DFT results

## Ag$_{4}$Al$_{7}$ (No. 12), (001) facet, t$_{film}$ = 19.7 Å
PBEsol results
surface energy: 1.15 J/m2

## Ir$_{4}$CuAl$_{5}$ (No. 123), (110) facet, t$_{film}$ = 4.2 Å
PET-MAD-S 1.6 (machine-learned potential) results
surface energy: 2.07 J/m2

## YPdNiIn (F-43m), (110) surface, 9.3 Å film
r²SCAN+rVV10 results
surface energy: 1.30 J/m2

## CoNi$_{2}$Al$_{4}$ (No. 166), (0001) facet, t$_{film}$ = 19.4 Å
r²SCAN results
surface energy: 1.75 J/m2

## Pd$_{2}$Ag$_{5}$ (No. 15), (001) facet, t$_{film}$ = 7.3 Å
HSE06 results
remark: doubtful: it includes the strain energy of another functional's geometry
surface energy: 1.12 J/m2

## TiIrCoAl (P4mm), (110) surface, 10.6 Å film
LDA results
remark: doubtful: it includes the strain energy of another functional's geometry
surface energy: 2.17 J/m2

## AgCuGeSe$_{3}$ (No. 9), (010) facet, t$_{film}$ = 6.0 Å
HISS results
remark: doubtful: it includes the strain energy of another functional's geometry
surface energy: 0.40 J/m2

## SrMgPt2Zn (I-4m2), (100) surface, 8.3 Å film
HSE06 results
remark: doubtful: it includes the strain energy of another functional's geometry
surface energy: 1.04 J/m2

## TaIrZn$_{2}$ (No. 119), (100) facet, t$_{film}$ = 10.4 Å
r²SCAN results
surface energy: 2.10 J/m2

## KMnTe$_{2}$ (No. 119), (100) facet, t$_{film}$ = 8.5 Å
PBEsol results
surface energy: 0.27 J/m2

## NaLi2AsO4 (Pmn21), (110) surface, 8.4 Å film
TM results
remark: doubtful: it includes the strain energy of another functional's geometry
surface energy: 0.57 J/m2

## WPt5Zn4 (P4/mmm), (101) surface, 5.5 Å film
PBEsol results
surface energy: 1.83 J/m2

## Zr$_{4}$NbPd$_{3}$ (No. 123), (110) facet, t$_{film}$ = 9.6 Å
PET-MAD-S 1.6 (machine-learned potential) results
surface energy: 1.65 J/m2

## CuGeNO (Pmc21), (110) surface, 8.4 Å film
PET-OMAD-S (machine-learned potential) results
surface energy: 1.19 J/m2

## Ta$_{2}$Co$_{3}$Si (No. 194), (10$\bar{1}$0) facet, t$_{film}$ = 12.5 Å
r²SCAN results
surface energy: 3.26 J/m2

## Ba$_{3}$Se$_{2}$Po (No. 164), (10$\bar{1}$0) facet, t$_{film}$ = 4.1 Å
r²SCAN+D3(BJ)-ATM results
surface energy: 0.72 J/m2

## Ta$_{2}$Mo$_{3}$ (No. 123), (001) facet, t$_{film}$ = 8.0 Å
r²SCAN results
surface energy: 3.89 J/m2

## CoPTe (No. 31), (100) facet, t$_{film}$ = 3.6 Å
PBEsol results
surface energy: 1.03 J/m2

## Ti5In6 (Immm), (001) surface, 6.6 Å film
PET-OMat-S (machine-learned potential) results
surface energy: 1.17 J/m2

## BaIrO$_{3}$ (No. 186), (10$\bar{1}$0) facet, t$_{film}$ = 9.9 Å
optB88-vdW results
remark: doubtful: it includes the strain energy of another functional's geometry
surface energy: 0.83 J/m2

## BaAs3 (P21/c), (001) surface, 8.5 Å film
r²SCAN+D3(BJ)-ATM results
surface energy: 0.63 J/m2

## Ga$_{2}$SnTe (No. 122), (110) facet, t$_{film}$ = 10.9 Å
r²SCAN results
surface energy: 0.51 J/m2

## MoRu$_{2}$Co (No. 187), (11$\bar{2}$0) facet, t$_{film}$ = 6.7 Å
WC results
remark: doubtful: it includes the strain energy of another functional's geometry
surface energy: 3.04 J/m2

## InGeBr3 (R-3), (10-10) surface, 8.4 Å film
r²SCAN results
remark: doubtful: it includes the strain energy of another functional's geometry
surface energy: 0.03 J/m2